Computed values

| Formula | Space group | Case | experiment | Functional | Result |
|---|---|---|---|---|---|
| TaCo3Ga2 | P-3m1 | - | - | r²SCAN+rVV10 | modulus of elasticity in shear 99 GPa; tensile modulus 256 GPa |
| tetragonal YPt<sub>2</sub>Al<sub>2</sub> | #129 | - | - | r²SCAN, with independent particles | thin-film extinction coefficient (k) at λ = 365 nm 1.78; refractive index n of the film at 365 nm 2.14 |
| hexagonal LuScO<sub>3</sub> | #185 | - | LuScO3 (cubic sesquioxide, Ia-3): thermal conductivity 3.9 W/(m K) (single crystal, undoped) | Boltzmann equation in r²SCAN | r2SCAN coherence fraction κ<sub>C</sub>/(κ<sub>P</sub> + κ<sub>C</sub>) at 300 K 7.40 %; κ<sub>L</sub>,max/κ<sub>L</sub>,min at 300 K (r2SCAN, BTE) 1.17; minimum principal component of κ<sub>ph</sub>(300 K) from the BTE at the r²SCAN level 8.13 W/(m K); r2SCAN average phonon linewidth-to-frequency ratio at 300 K 2.0 %; orientation-averaged phonon thermal conductivity at 300 K from r²SCAN Boltzmann transport calculations 9.04 W/(m K) |
| triclinic CdZn<sub>3</sub>Au<sub>2</sub>Ga<sub>2</sub>S<sub>8</sub> | #1 | - | - | r2SCAN | modulus of elasticity in shear 23 GPa; tensile modulus 62 GPa |
| orthorhombic Mg<sub>3</sub>V<sub>2</sub>O<sub>8</sub> | #64 | - | - | r²SCAN+U+rVV10 | bulk modulus 123 GPa |
| rhombohedral In<sub>7</sub>Te<sub>10</sub> | #155 | - | - | r²SCAN+rVV10, Reuss's bound at 300 K | bulk modulus (Reuss bound) at 300 K calculated with r²SCAN 18.7 GPa |
| hexagonal KSnAs | #186 | - | - | r²SCAN+rVV10 | maximum directional lattice thermal conductivity at 300 K from the Boltzmann transport equation with r2SCAN 4.03 W/(m K) |
| tetragonal Ba<sub>2</sub>HfO<sub>4</sub> | #139 | - | - | Boltzmann equation in the hybrid HSE06 | off-diagonal share of the lattice thermal conductivity at 300 K in an HSE06 BTE calculation 7.63 %; HSE06 Boltzmann-transport lattice thermal conductivity anisotropy (highest/lowest direction) at 300 K 1.34; smallest eigenvalue of the HSE06 κ<sub>l</sub> tensor at 300 K 3.13 W/(m K); mean ratio of phonon linewidth to phonon frequency at 300 K from the Boltzmann equation with HSE06 force constants 3.71 %; average lattice thermal conductivity at 300 K from the Boltzmann transport equation (HSE06) 3.84 W/(m K) |
| orthorhombic TaFeP | #62 | - | - | r2SCAN | hyperbolic window width ΔE 0.00 eV; chroma C* 3; L* 78.8; a* 2; CIELAB b* 2; minimum plasma energy over polarizations 1.63 eV |
| orthorhombic Mg<sub>2</sub>ScO<sub>3</sub> | #71 | - | - | phonons alone in r²SCAN, at 300 K | electron MFP at 300 K (r²SCAN, incl. SOC correction if any) 6.1 nm; electron-phonon resistivity ρ<sub>e</sub>-ph at T = 300 K 42.36 μΩ-cm |
| ZnMnSi2O6 | P21/c | - | - | r²SCAN+U | calculated E<sub>g</sub>^dir 3.38 eV |
| rhombohedral La<sub>2</sub>Mg<sub>3</sub>Al | #166 | - | - | r2SCAN | mean atomic volume 26 Å^3/atom |
| trigonal Mg<sub>2</sub>Ga<sub>2</sub>S<sub>5</sub> | #164 | - | - | r²SCAN+rVV10 | heat of formation -1.2 eV per atom |
| hexagonal Sc<sub>2</sub>RuAl<sub>3</sub> | #194 | - | - | r²SCAN+rVV10, from the optical spectrum | Drude plasma frequency 2.38 eV |
| rhombohedral Y<sub>3</sub>Rh<sub>4</sub>Hg | #166 | (11-26)-oriented surface | - | r2SCAN | workfunction 3.4 eV |
| tetragonal Ga<sub>2</sub>TeSe<sub>2</sub> | #109 | - | - | an optimally tuned hybrid (PBE-based, with a spin-orbit correction) | offset of the lowest direct gap above the band gap, calculated with the optimally tuned hybrid 0.10 eV |
| LiAsO3 | C2/c | start: r²SCAN, carriers: holes | - | G₀W₀@r²SCAN, with spin-orbit coupling where it matters, averaged at 300 K, over all directions | avg. m<sub>h</sub>* at the G0W0 level 4.70 m_0 |
| Sc4PtGa3 | I4/mmm | - | - | r2SCAN | mean atomic volume 18 Å^3/atom |
| orthorhombic Sc<sub>2</sub>MgHf | #25 | - | - | r2SCAN | density 5.19 g/cm3; decomposition energy (negative if stable) 120 meV/atom; atomisation energy per atom 3.95 eV per atom; density of states at the Fermi level 1.26 per eV per atom |
| orthorhombic SrCaMgAs<sub>2</sub> | #36 | - | - | r²SCAN+rVV10 | mean atomic volume 26 Å^3/atom |
| orthorhombic ZrCoSi | #62 | - | - | r2SCAN | hyperbolic window width ΔE 0.00 eV; chroma C* 3; L* 76; a* -1; CIELAB b* 3; minimum plasma energy over polarizations 1.80 eV |
| ErNi4As2 | P42/mnm | - | - | phonons alone in r²SCAN, at 300 K | electron MFP at 300 K (r²SCAN, incl. SOC correction if any) 5.0 nm; phonon contribution to the electrical resistivity at 300 K at the r2SCAN level, with any spin-orbit coupling (SOC) correction included 38.42 μΩ-cm |
| Hg2CdTe3 | Cc | - | - | r²SCAN+rVV10 | cutoff MFP giving half of the total lattice thermal conductivity at 300 K by the BTE with the r2SCAN meta-GGA 17.4 nm; relative weight of four-phonon processes in the scattering of heat-conducting phonons at 300 K (r2SCAN Boltzmann transport) 43.6 % |
| triclinic Gd<sub>3</sub>Y<sub>5</sub>O<sub>12</sub> | #1 | - | - | r²SCAN, with HSE06's ε∞ | ε<sub>s</sub> 13 |
| orthorhombic Ni<sub>3</sub>RhSi<sub>4</sub> | #31 | - | - | r2SCAN | ρ<sub>ph</sub>(300 K) along the best-conducting direction (r2SCAN) 17.57 μΩ-cm |
| trigonal MgCdTeS | #156 | - | - | Boltzmann equation in r²SCAN+rVV10 | relative coherence contribution to the lattice thermal conductivity at 300 K (BTE, r2SCAN) 1.04 %; κ<sub>L</sub>,max/κ<sub>L</sub>,min at 300 K (r2SCAN, BTE) 1.60; minimum principal component of κ<sub>ph</sub>(300 K) from the BTE at the r²SCAN level 4.95 W/(m K); mean phonon Γ/ω at 300 K (r2SCAN BTE) 1.42 %; orientation-averaged phonon thermal conductivity at 300 K from r²SCAN Boltzmann transport calculations 6.94 W/(m K) |
| tetragonal CdZnSi<sub>2</sub>P<sub>4</sub> | #82 | - | - | an optimally tuned hybrid (PBE-based, with a spin-orbit correction) | offset of the lowest direct gap above the band gap, calculated with the optimally tuned hybrid 0.00 eV |
| monoclinic Ca<sub>5</sub>Rh<sub>2</sub> | #15 | - | - | r2SCAN | density 3.43 g/cm3; decomposition energy (negative if stable) -17 meV/atom; atomisation energy per atom 3.38 eV per atom; density of states at the Fermi level 0.49 per eV per atom |
| tetragonal KBaZn<sub>4</sub>As<sub>4</sub> | #123 | - | - | r²SCAN+rVV10, from the Fermi surface | average Drude plasma frequency 2.63 eV |
| stannite Cu2CdGeSe4 | I-42m | - | density 5.707 g/cm³ (stannite, 300 K, X-ray) | r²SCAN+rVV10 | density 5.73 g/cm3; decomposition energy (negative if stable) 2 meV/atom; atomisation energy per atom 3.46 eV per atom |
| inverse spinel NiFe<sub>2</sub>O<sub>4</sub> | #74 | gap: HSE06, wavelength: 589, thickness: 50 | NiFe2O4 (trevorite, Fd-3m): refractive index 2.3 (at 589 nm) | an independent-particle absorption spectrum (r²SCAN+U, shifted to HSE06's gap) | calculated absorption onset offset E<sub>onset</sub> − E<sub>g</sub> 0.56 eV; optical constant n at 589 nm 2.39; birefringence at 589 nm 0.095 |
| monoclinic HgSnS<sub>3</sub> | #11 | - | - | HSE06 with spin-orbit coupling where it matters, at 300 K | hole density-of-states effective mass (HSE06) 1.43 m_0 |